DFT results

According to r²SCAN, Zr2Rh3Pd3 (space group Pmmm) has a plasma frequency of 4.62 eV, a rms Fermi velocity of 4.17 ×10⁵ m/s, a resistivity times mean free path of 10.8 ×10⁻¹⁶ Ω m², a lowest plasma frequency of 4.17 eV, a highest plasma frequency of 5.02 eV and a resistivity times mean free path along best axis of 8.81 ×10⁻¹⁶ Ω m².